First-principles data

Crystal & Space group & Theory & Remark & Result \\
\hline
Rh$_2$O$_3$(II) & - & rev-vdW-DF2 & - & minimum O-O distance 2.655 Å; nearest O–Rh separation 1.996 Å; minimum Rh-Rh distance 2.841 Å \\
(112)[1$\bar{1}$0] STGB in rutile TiO$_2$ & - & r²SCAN & may depend on the cell's size & shortest O-O distance 2.29 Å; smallest O-Ti interatomic separation 1.80 Å; shortest Ti-Ti distance 2.81 Å \\
V$_6$O$_{13}$ & C2/m, No. 12 & rev-vdW-DF2 & open d shells are described poorly without a U & minimum O-O distance 2.454 Å; nearest O–V separation 1.644 Å; minimum V-V distance 3.020 Å \\
α-quartz SiO$_2$ & - & rev-vdW-DF2 & - & minimum O-O distance 2.637 Å; nearest O–Si separation 1.623 Å; minimum Si-Si distance 3.066 Å \\
the (001) twin boundary in monoclinic ZrO2 & - & r²SCAN & may depend on the cell's size & shortest O-O distance 2.52 Å; smallest O-Zr interatomic separation 2.02 Å; shortest Zr-Zr distance 3.34 Å \\
W$_{17}$O$_{47}$ & P2/m, No. 10 & rev-vdW-DF2 & open d shells are described poorly without a U & minimum O-O distance 2.357 Å; nearest O–W separation 1.813 Å; minimum W-W distance 3.286 Å \\
Σ13 (320)[001] symmetric tilt grain boundary in rutile SnO2 & - & r²SCAN & may depend on the cell's size & shortest O-O distance 2.56 Å; smallest O-Sn interatomic separation 1.98 Å; shortest Sn-Sn distance 3.20 Å \\
TiO & P$\bar{6}$2m, No. 189 & rev-vdW-DF2 & - & minimum O-O distance 2.659 Å; nearest O–Ti separation 1.968 Å; minimum Ti-Ti distance 2.857 Å \\
Ta2O5 & C2/m & rev-vdW-DF2 & has imaginary modes & minimum O-O distance 2.565 Å; nearest O–Ta separation 1.877 Å; minimum Ta-Ta distance 3.341 Å \\